{"formula": "Rh2O3(II)", "xc": "optB88-vdW//rev-vdW-DF2", "remark": "on a k-mesh that can miss the band edges", "computed energy gap [eV]": 0.63, "expt.": "Rh2O3 (I, R-3c): band gap 1.4 eV"}
{"formula": "otherwise hydrogen-covered 4H-SiC(000-1)", "case": "reaction H2(g) + Cl* → H* + HCl(g) (exchange with a surface group; the two bonds swap partners) at a surface C atom, neighbouring C site occupied by H, cell area 0.98 nm²", "xc": "HSE06-D3(BJ)//r2SCAN+rVV10", "remark": "not checked against measurements", "Ea (relative to the adsorbed state) [eV]": 2.90, "transition-state energy relative to the separated reactants [eV]": 2.83, "reverse barrier height with respect to the products in their adsorbed state [eV]": 3.73}
{"formula": "wurtzite-type Al0.75Sc0.25N with indium substituted on 8.33% of the cation sites", "case": "fully relaxed Al32Sc12In4N48 supercell, one special quasi-random structure", "xc": "DFT-r2SCAN", "remark": "not checked against measurements", "unit-cell edge length a [Å]": 3.254, "unit-cell dimension along the c axis [Å]": 5.090}
{"formula": "heavily phosphorus-doped 4H-SiC (P6_3mc) with 1.56% silicon-site substitution (7.6×10²⁰ cm⁻³)", "case": "periodically repeated neutral dopants, k site coordinated by 4 C, r2SCAN lattice constants of the pristine host, site symmetry 3m, no SOC", "xc": "DFT-r2SCAN", "remark": "not checked against measurements; another form is close in energy, and other methods may prefer it", "shift of the valence band maximum on doping, referenced to the host atomic cores [eV]": -0.022, "remaining spectral weight at the top of the valence band [%]": 98, "atom-projected weight of P at the valence band edge EV [%]": 0.3, "ΔEC on doping (host-core aligned) [eV]": -0.044, "unfolded spectral weight of the conduction band minimum [%]": 96, "P share of the CB edge [%]": 2.8}
{"formula": "corundum (Al2O3)", "case": "Cl_O-V_O pair, charge 0, spin 1/2, about C1 symmetry, nucleus: O with 3 Al at 1.78 to 1.86 Å, 2.56 Å from the atom with the most spin", "xc": "r2SCAN on HSE06 geometries", "electric quadrupole interaction constant eQV_zz/h of O-17 [MHz]": 3.23, "integrated spin magnetization in the atom's Voronoi volume [electrons]": 0.057}
{"formula": "AlFI3* -> AlFI2* + I* on γ-TiAl(110) with Al termination", "xc": "RPBE//rev-vdW-DF2", "remark": "this method puts whole depositions too far uphill", "energy of reaction with all species adsorbed separately [eV]": -0.48}
{"formula": "cubic Cu", "sg": "Fm-3m", "case": "one nitrogen atom captured by a single vacancy, equilibrium vacancies, 1 bar N2, compound formation excluded", "xc": "PBEsol on rescaled r2SCAN geometries", "remark": "not checked against measurements", "log10 of the nitrogen solubility (atoms per host atom) at 100 °C": -40.5, "log10 of the nitrogen solubility (atoms per host atom) at 400 °C": -24.0, "log10 of the nitrogen solubility (atoms per host atom) at 800 °C": -16.3}
{"formula": "dissociative electron ionisation of isolated TiH2F2 to TiH2F⁺ + F + 2e⁻ (cation rearranged)", "xc": "ωB97M-V//ωB97X-D3(BJ)", "remark": "not checked against measurements; unsure, as CCSD(T) disagrees", "thermochemical reaction threshold ΔE(0 K) [eV]": 13.48}
{"formula": "Cu2O(100) with 5.6 bridging OH per nm² (a model of copper's native oxide)", "case": "reaction C6H6N* + H2 → aniline + H* at a full inhibitor layer of aniline (bound by aniline + OH* → C6H6N* + H2O; 4.2 per nm²), 1.43 nm² cell, gas at 10 Pa", "xc": "transition-state theory on r2SCAN+rVV10", "remark": "this method missed its lab check on layers' densities and losses; a higher saddle may lie on the way; a lower path may exist", "base-10 logarithm of the per-site net rate in s⁻¹ at 150 °C, assuming no competing reactions": -15.5, "base-10 logarithm of the per-site net rate in s⁻¹ at 250 °C, assuming no competing reactions": -11.9, "base-10 logarithm of the per-site net rate in s⁻¹ at 350 °C, assuming no competing reactions": -9.4, "base-10 logarithm of the per-site net rate in s⁻¹ at 450 °C, assuming no competing reactions": -7.7}
{"formula": "orthorhombic ZrSi2", "sg": "Cmcm", "case": "random distribution of zirconium vacancies, 5.9 defects per 100 lattice sites, i.e. 18% of the Zr sublattice", "xc": "DFT-PBEsol", "root-mean-square displacement of atoms from their ideal lattice positions [Å]": 0.17, "largest principal strain against the perfect crystal at equal volume (in any cell, uncertain by up to 2 points) [%]": 1.1}
{"formula": "amorphous oxide with a metal composition of In:Ga:Zn = 1:1:2", "case": "Zn atom (bonded to 4 O; 3.22 Å from the defect) at an O vacancy holding one H (charge -1; as H on metal; the missing O was bonded to 1 In, 1 Ga and 2 Zn; nearest metals In at 1.7 Å, In at 2.1 Å, Zn at 2.2 Å, Ga at 2.7 Å and Zn at 3.2 Å)", "xc": "LAK on r2SCAN geometries", "remark": "such values missed their lab check; a learned potential made the glass; metals trap two of the electrons, and in HSE06 such forms are almost never as stable as charge +1; includes a lasting rearrangement of the glass", "⁶⁷Zn NMR quadrupolar coupling parameter C_Q [MHz]": 14.1}
{"formula": "adsorbate-free Mo (110) facet", "case": "Al atom (bonded to 3 C, and to 3 Mo of the surface) of intact adsorbed AlMe3, surface concentration Γ = 0.89 nm⁻²", "xc": "r2SCAN on r2SCAN+rVV10 geometries", "remark": "at best metastable, as a reacted form is lower", "net Bader charge of the aluminum atom in the ground state [e]": 2.13, "Bader charge of Al with the core hole (hole charge included) [e]": 1.50, "screening electrons gained by the adsorbate with the core hole (Bader count, which overstates charge transfer)": 1.24}
{"formula": "AlAs", "case": "F_As, neutral charge state, relaxed off-site F, interstitial-vacancy-like configuration", "xc": "PBEsol (partly with r2SCAN force constants) + T-matrix and Boltzmann transport", "remark": "the same calculation in r2SCAN missed its lab check", "κ_lat(300 K) at a defect concentration of 1×10¹⁷ cm⁻³ [W m⁻¹ K⁻¹]": 70.3, "κL at 300 K with 1 × 10¹⁸ defects/cm³ [W m⁻¹ K⁻¹]": 67.9, "κL at 300 K with 1 × 10¹⁹ defects/cm³ [W m⁻¹ K⁻¹]": 53.0, "kph (300 K, defect conc. 1e20 cm⁻³) [W m⁻¹ K⁻¹]": 24.0, "lattice thermal conductivity at 300 K for a defect concentration of 1 × 10²¹ cm⁻³ [W m⁻¹ K⁻¹]": 8.23}
{"formula": "alpha-quartz SiO2", "sg": "P3_221", "case": "Ag_Si, charge -2, spin 1/2, about C2 symmetry, nucleus: Si with 4 O at 1.56 to 1.65 Å, 3.16 Å from the atom with the most spin, mean of 2 alike", "xc": "DFT-HSE06", "remark": "the isotropic part lacks core polarization", "²⁹Si principal hyperfine coupling constant (smallest in magnitude) [MHz]": 0.98, "²⁹Si principal hyperfine coupling constant (intermediate in magnitude) [MHz]": 3.68, "largest-magnitude principal value of the ²⁹Si hyperfine tensor [MHz]": 4.52}
{"formula": "SrPtIn2", "sg": "Cmcm", "case": "r2SCAN structure, axes a < c < b", "xc": "PBEsol + Boltzmann transport with a constant mean free path", "remark": "the same calculation in r2SCAN missed its lab check", "effective carrier density derived from the magnitude of the averaged Hall coefficient at 295 K [×10²² cm⁻³]": 2.93, "μH/λ at 295 K (mean free path λ in nm) [cm² V⁻¹ s⁻¹]": 1.19}
{"formula": "acidic hydrolysis of Si(OSiH3)2(NH2)-NHSiH3 (a SiON cluster model) at the Si-N bond by H3O⁺ in aqueous solution", "case": "1 M etchant, 3 more waters treated explicitly, associative channel", "xc": "ωB97M-V/C-PCM//B3LYP-D4", "remark": "this method missed its lab check", "free energy of the Si–N bond-breaking transition state TS4 relative to the isolated reactants at 25 °C [kJ/mol]": -16.2, "product-complex free energy at 25 °C, referenced to the free reactants [kJ/mol]": -52.8}